LaAu4Zn2 (I4/mmm) by r2SCAN => density of states at the Fermi level 0.41 per eV per atom
monoclinic Pt6NiSi2 (C2/m) by r2SCAN => density of states at the Fermi level 0.46 per eV per atom
monoclinic AgLa4C (C2/c) by r2SCAN => density of states at the Fermi level 1.10 per eV per atom
tetragonal Zn4CuNi5 (P4/mmm) by r2SCAN => density of states at the Fermi level 0.44 per eV per atom
orthorhombic Sn2AuBaAs (Cmcm) by r2SCAN+rVV10 => density of states at the Fermi level 0.29 per eV per atom
rhombohedral AlPt3Ca2 (R-3m) by r2SCAN => density of states at the Fermi level 0.38 per eV per atom
Ba3Zn2Ga9 (Immm) by r2SCAN => density of states at the Fermi level 0.39 per eV per atom
Mg4Pd15Sb (P4/mmm) by r2SCAN => density of states at the Fermi level 0.77 per eV per atom
Nb2Cr3Ga (R-3m) by r2SCAN => density of states at the Fermi level 0.58 per eV per atom
TaNb12Sb3 (Pmmm) by r2SCAN => density of states at the Fermi level 0.53 per eV per atom
Zr3Mn2Al (P4/mmm) by r2SCAN => density of states at the Fermi level 0.67 per eV per atom
monoclinic ZnAgPd6 (C2/m) by r2SCAN => density of states at the Fermi level 0.84 per eV per atom
tetragonal MoWGe4 (P4/mmm) by r2SCAN => density of states at the Fermi level 0.17 per eV per atom
orthorhombic CoMnP2 (Pmn21) by r2SCAN => density of states at the Fermi level 0.62 per eV per atom
Ta3Nb6Pt (P21/m) by r2SCAN => density of states at the Fermi level 0.86 per eV per atom
tetragonal AlNiSc2 (P4/mmm) by r2SCAN => density of states at the Fermi level 0.55 per eV per atom